one Zr atom on free-standing graphene with a four-atom hole (one C and its three neighbours) whose 6 rim atoms each carry one H (where it lands) was studied in r2SCAN+rVV10 (remark: this method missed its lab check), where its distance from the sheet's mid-plane equals 0.41 Å. Within LDA on r2SCAN+rVV10 geometries, a freestanding Hf₀.₅Zr₀.₅O₂ membrane with (101) faces and 7 cation layers, derived from the polar oIII polymorph (Pca2_1) ([001] polar axis, Hf and Zr on alternating atomic planes, pristine surfaces) (remark: not checked against measurements; includes the effect of the field from its faces' net charge) is found to have an excess energy per surface area (mean of both faces, relative to the crystal) of 2.035 J/m² and an energy relative to the bulk monoclinic (P21/c) phase of 711.3 meV per cation. gaseous SeH(NMe2) (name: (dimethylamido)hydridoselenium) was studied in ωB97M-V//ωB97X-D3(BJ), where its Se 4p share of the extra electron's orbital in the fragmented anion equals 95 % and its root-mean-square radius of the extra electron's orbital in the fragmented anion equals 1.7 Å. Within ωB97X-D3(BJ), gaseous SiOCl2⁻ (doublet, anion of: dichlorooxosilicon) is found to have a Si-O distance of 1.543 Å, a Si-Cl distance (center to ligand) of 2.158 Å, a Cl-Si-Cl angle of 100 degrees and a Cl-Si-O angle of 115 degrees. Within RPBE//rev-vdW-DF2, the reaction dmpd* + O* → CH3C(CH2)CHC(CH2)CH2* + OH* on Ru(10-15) (dmpd: 2,4-dimethylpentadienyl) (remark: not checked against measurements) is found to have a reaction energy (each species adsorbed separately) of 0.41 eV. Within PBE0-D3(BJ)/SMD//B3LYP-D4, the reaction SiF₃-SiH₃ + HF₂⁻ (Si-Si cleavage, aqueous, Si cluster model) (associative attack at 1 molar etchant, with 3 more water molecules included explicitly) (remark: this method missed its lab check; in ωB97M-V/SMD it lies below a neighboring minimum, so is no barrier from that side) is found to have a Gibbs energy of the first transition state relative to the separated reactants (Si-F forms, 25 °C) of 25.2 kJ/mol. HNMe2 adsorbed on bare CoSi2(111), ending in a Si-Co-Si trilayer (non-dissociative adsorption, θ = 0.91 nm⁻²) was studied in vdW-DF2, where its shortest bond from adsorbate N to surface Si equals 2.12 Å. The reaction Mo(NtBu)2(NMe2)2 → Mo(NtBu)(NMe2)2* + NtBu* (Mo(NtBu)2(NMe2)2 = bis(tert-butylimido)bis(dimethylamido)molybdenum) at a full inhibitor layer of acetic acid (bound by AcOH → C2H3O2* + ½ H2; 7.4 per nm²) on clean W(110) (supercell area 1.48 nm², p_gas = 10 Pa) was studied in transition-state theory on r2SCAN+rVV10 (remark: not checked against measurements; a surface atom is drawn up, over an unknown barrier; from a constrained structure, not a true saddle; the final products' energy is unknown; with estimated vibrations), where its log10 of the net rate per site in s⁻¹, ignoring competing reactions (150 °C) equals -101.0, its log10 of the net rate per site in s⁻¹, ignoring competing reactions (250 °C) equals -83.0 and its log10 of the net rate per site in s⁻¹, ignoring competing reactions (350 °C) equals -70.7. Sc substituting for Hf paired with an O vacancy at the 180° domain wall on (010) in polar orthorhombic (Pca2₁) Hf₀.₅Zr₀.₅O₂ (with the tetragonal pattern reversed and the polar layers in register, which is locally Pbca, cations ordered in planes that alternate along c, charge +1, defect at (0, 0, 0) and (0.25, -0.25, 0.25) of the non-polar parent's cell, 3-fold O site, one defect per 53 Å² of wall) was studied in PBEsol on r2SCAN+rVV10 geometries (remark: not checked against measurements; uncorrected for its images' field, which can attract the wall), where its binding energy to the wall (positive if they attract) equals 0.007 eV and its size of its energy difference between the two domains equals 0.000 eV. Within r2SCAN+rVV10, the reaction AlCl3(py)* + pyridine(g) → AlCl3(py)2* (py = pyridine) at a top Al atom (originally bonded to 3 O) on bare a-Al₂O₃ (1.11 nm² surface cell) (remark: not checked against measurements; a state may be metastable; crowded by its periodic images; one patch of a glass that a learned potential made) is found to have a reaction energy of the ligand's uptake of -0.67 eV. the gas-phase dissociative ionization e⁻ + TeCl2 → TeCl + Cl⁺ + 2 e⁻ was studied in B2GP-PLYP-D3(BJ)//ωB97X-D3(BJ) (remark: not checked against measurements), where its thermochemical threshold energy at 0 K equals 15.35 eV. polar o-ZrO₂ with 12.5% of the cations replaced by Ti ((001) film with ε_xx = ε_yy = +2% in the film plane, one quasirandom Zr₂₈Ti₄O₆₄ supercell, monodomain, index 1 for the long axis, index 3 for the polarization direction relative to fluorite) was studied in LDA (remark: not checked against measurements), where its elastic constant C44 equals 75 GPa, its elastic constant C55 equals 54 GPa and its elastic constant C66 equals 96 GPa. the reaction MoH2Cp2* → MoH2(cyclo[CCHCHCHCH])(Cp)* + H* on Mo(110) precovered with 1.7 (Cp) per nm² (surface cell area 1.75 nm²) was studied in r2SCAN+rVV10//rev-vdW-DF2 (remark: the same calculation in rev-vdW-DF2 missed its lab check on clean surfaces' barriers; the clean surface's value is doubtful), where its energy of the transition state less that on the clean surface, both relative to the gas equals 0.44 eV. An O atom (bonded to 1 In and 3 Zn; 4.00 Å from the defect) at an O vacancy holding two H (charge +2; as one H on metal and a hydroxyl; the missing O was bonded to 2 Ga and 1 Zn; nearest metals Ga at 1.8 Å, Zn at 1.9 Å, Ga at 2.0 Å, Ga at 3.2 Å and Ga at 3.4 Å) in amorphous 1:1:4 indium-gallium-zinc oxide was studied in r²SCAN (remark: such values missed their lab check; a learned potential made the glass), where its quadrupole coupling C_Q of ¹⁷O equals 1.82 MHz and its field-gradient asymmetry η equals 0.81. Indium substituting for aluminum in B3 aluminium arsenide (neutral defects, 1 × 10²⁰ cm⁻³, 300 K, RTA) was studied in r2SCAN + T-matrix and Boltzmann transport (remark: this method missed its lab check), where its phonon frequency (below which 50% of the heat is carried) equals 2.6 THz and its phonon mean free path (below which 50% of the heat is carried) equals 160 nm. a freestanding (112̄0)-oriented film of wurtzite AlN (P63mc, 10 cation layers thick) (H₂O coverage of 4 per 27 Å² on each side) was studied in r2SCAN+rVV10 (remark: not checked against measurements), where its polar displacement in the film's middle as a share of the bulk's (along the bulk's direction) equals 100 %, its polar displacement of the cations relative to the anions in the film's middle (in-plane magnitude) equals 0.588 Å and its polar displacement of the cations relative to the anions in the film's middle (out-of-plane magnitude) equals 0.000 Å. lanthanum–gallium co-doped tetragonal ZrO₂ (P42/nmc), on 6.25% and 6.25% of cation sites respectively, with 3.12% of O sites vacant as compensation (stress-free, Zr₂₈La₂Ga₂O₆₂ SQS supercell, one configuration) was studied in r2SCAN+rVV10 (remark: the tetragonal cell is distorted, and is tetragonal only on average), where its mean Born effective charge of La equals 4.22 e, its mean Born effective charge of Zr equals 5.35 e, its mean Born effective charge of Ga equals 3.14 e and its mean Born effective charge of O equals -2.65 e. the gas-phase dissociative ionization e⁻ + Si(OMe)3(OPh) → Si(OMe)2(OPh)⁺ + OCH3 + 2 e⁻ was studied in ωB97M-V//ωB97X-D3(BJ) (remark: not checked against measurements), where its thermochemical threshold energy at 0 K equals 11.40 eV. face-centered cubic metallic rhodium (r2SCAN-optimized geometry) was studied in PBEsol + Boltzmann transport with a constant mean free path (remark: the same calculation in r2SCAN missed its lab check), where its ordinary weak-field Hall coefficient at 295 K (negative if electron-like) equals -0.004 ×10⁻¹⁰ m³/C. Within r2SCAN+rVV10, the reaction Al-O + NH3 → Al-NH2 + H-O of one molecule with one Al-O bond in non-crystalline Zr₂Al₂O₇ (at one 1.85 Å bond picked as typical, with the attacked Al bonded to 6 O, and the leaving O to 2 Al and 1 Zr at angles of 111° and 114° to the bond, in the product) (remark: a learned potential made the glass; other bonds change too; the attacked bond doesn't fully break) is found to have a distance from the attacked Al to the leaving O of 1.93 Å, a distance from the attacked Al to the molecule's N of 1.95 Å, a distance from the molecule's N to the transferred H of 2.45 Å and a distance from the leaving O to the transferred H of 1.00 Å. The etch step (*O)2SiF2 + CF2(g) → (*O)SiF2-CF2-*O (CF2 inserting into the Si-O back bond; once the site has reacted with 1 HF) on amorphous SiO₂ with a surface OH concentration of 4.1 × 10¹⁴ cm⁻² (reactant geometry around one Si of the site: r(Si-F) = 1.57, 1.58 Å, r(Si-O) = 1.59, 1.61 Å, the 1.61 Å bond dissociates, in-plane cell area 1.45 nm²) was studied in transition-state theory on HSE06-D3(BJ)//r2SCAN+rVV10 with a ωB97M-V cluster correction (remark: r2SCAN+rVV10 missed its lab check on barriers; one patch of a glass that a learned potential made; one site of one small amorphous model; the surface is metastable, as it has a lower form), where its log10 of the rate of crossing the barrier in s⁻¹ (from the gas at 1 Torr, per free site, 25 °C) equals -9.0, its log10 of the rate of crossing the barrier in s⁻¹ (from the gas at 1 Torr, per free site, 250 °C) equals -4.8, its log10 of the rate of crossing the barrier in s⁻¹ (from the gas at 1 Torr, per free site, 600 °C) equals -2.4, its log10 of the rate constant of crossing the barrier in s⁻¹ (from the adsorbed state, 25 °C) equals -3.2, its log10 of the rate constant of crossing the barrier in s⁻¹ (from the adsorbed state, 250 °C) equals 3.0 and its log10 of the rate constant of crossing the barrier in s⁻¹ (from the adsorbed state, 600 °C) equals 6.3. The reaction O-H* + HfCl4 → O-HfCl3* + HCl at a full inhibitor layer of acetic acid (bound by AcOH + OH* → C2H3O2* + H2O; 4.1 per nm²), less one molecule per cell, on amorphous MoO3 with 4.1 OH per nm² (a model of molybdenum's native oxide) (1.46 nm² cell) was studied in optB88-vdW//r2SCAN+rVV10 (remark: not checked against measurements; a structure isn't fully relaxed; from a constrained structure, not a true saddle; one patch of a glass that a learned potential made; the reference layer relaxed to a lower form; the true top may be higher), where its transition-state energy (relative to the separated reactants) equals -0.76 eV, its activation barrier (from the adsorbed state) equals 0.30 eV and its shift of the transition-state energy by the inhibitor (inhibited less uninhibited surface, each at its best site) equals -0.10 eV. SrTiO₃ (perovskite, 8 f.u.) with H interstitial (×2) and Sr vacancy (×1) defects (stress-free Pm cell, most stable ordering found, pseudocubic frame with a ≤ b ≤ c, single-domain state at 0 K, strain held fixed) was studied in GGA-PBEsol (remark: the same calculation in r2SCAN+rVV10 missed its lab check; the cell is polar, so this may be a frozen ferroelectric's response; omits the quantum motion that keeps real SrTiO3 non-polar), where its permittivity between fields of ±1 MV/cm (along b) equals 110, its polarization induced by 1 MV/cm (along b) equals 9.64 μC/cm² and its energy density stored at 1 MV/cm (along b) equals 3.75 J/cm³. Within TASK on r2SCAN geometries, Si3Ge (P-4m2) with P on 6.25% of the Ge sites (7.5×10²⁰ cm⁻³) (ordered alloy, periodic array of neutral dopants, at the undoped r2SCAN lattice, no spin-orbit coupling) (remark: the same calculation in HSE06 missed its lab check) is found to have a theoretical change in the band gap on doping (between the host-like band edges) of -0.025 eV. a single Mo adatom on Ta-substituted Co(0001) (Ta in 1/4 of the top layer) was studied in transition-state theory on RPBE (remark: not checked against measurements; the added element's arrangement is assumed), where its rate per path of hopping in the easiest direction (25 °C) equals 7.9e-08 s⁻¹, its rate per path of hopping in the easiest direction (100 °C) equals 0.00080 s⁻¹, its rate per path of hopping in the easiest direction (250 °C) equals 29 s⁻¹ and its rate per path of hopping in the easiest direction (400 °C) equals 10000 s⁻¹. Within HSE06 ΔSCF on r2SCAN+rVV10 geometries, an O atom (bonded to C and Si, and to Hf of the surface; one of 2 alike) of intact adsorbed SiPh(OMe)3 on surface-hydroxylated m-HfO₂(1̄11) (2.3 OH_t and 2.3 OH_br per nm²) (θ = 0.76 nm⁻²) (remark: not checked against measurements) is found to have a core-level O 1s binding-energy shift (relative to O bonded to C and Si in gaseous SiPh(OMe)3) of -0.19 eV. Within r²SCAN, an O atom (neighbours Zn at 1.99 Å (which has 3 O), Ga at 1.99 Å (5 O), Ga at 2.05 Å (5 O), In at 2.20 Å (6 O); 2.74 Å from the defect) at an O vacancy (charge 0; the missing O was bonded to 1 Ga and 2 Zn; nearest metals Ga at 1.5 Å, Zn at 1.7 Å, Zn at 1.9 Å, Ga at 2.7 Å and Ga at 2.7 Å) in a-InGaZnO₄ obtained at a quenching rate of 270 K ps⁻¹ (remark: such values missed their lab check; a learned potential made the glass; includes a lasting rearrangement of the glass) is found to have a quadrupole coupling C_Q of ¹⁷O of -1.28 MHz and a field-gradient asymmetry η of 0.24. Arsenic substituting for molybdenum in 2H-molybdenum(IV) selenide [P6₃/mmc, No. 194] was studied in HSE06 (remark: not converged with the cell's size; a charge may not be stable; this method missed its lab check), where its transition level above valence band (+1/0) equals 0.03 eV and its transition level below conduction band (+1/0) equals 1.38 eV. the aqueous species MoOF₃(OH)(H₂O)⁻ (distorted octahedron, spin multiplicity 2) was studied in ωB97M-V/SMD//B3LYP-D4 with no outer waters, where its HOMO energy equals -8.449 eV, its LUMO energy (may be a diffuse state) equals 0.639 eV, its continuum solvation energy equals -284.4 kJ/mol and its dipole moment (about the center of mass) equals 6.57 D. Within BEEF-vdW on rev-vdW-DF2 geometries, an ordered monolayer of the phosphonic acid C11H26NO3P (R-PO(OH)2 → RPO3H* + ½ H2, R = 11-aminoundecyl) on clean Cu(111) (grafting density 3.64 molecules/nm², 1 per simulation cell) (remark: not checked against measurements) is found to have a reaction energy per molecule (from the uncoated surface and the gas, negative if favourable) of -1.48 eV and a work function of the uncoated surface of 4.99 eV. Within r2SCAN+rVV10, the TaC(100)-supported Co_2 cluster (bare support) (putative global minimum, unreacted with the surface) (remark: this method missed its lab check; its magnetic state differs between methods) is found to have a binding energy per atom against isolated adatoms (positive if bound) of 0.62 eV, an energy to detach one atom as an isolated adatom of 1.24 eV and a binding energy per atom against free atoms (positive if bound) of 3.60 eV. Platinum on a lattice site in diamond cubic elemental silicon [Fd3̄m, No. 227] (+1 charge state with 1 unpaired e⁻) was studied in HSE06 (remark: rough, as its electronic state depends on the k-points), where its on-site force constant of Pt (softest direction) equals 12.4 eV/Å², its on-site force constant of Pt (intermediate direction) equals 12.4 eV/Å² and its on-site force constant of Pt (stiffest direction) equals 14.6 eV/Å².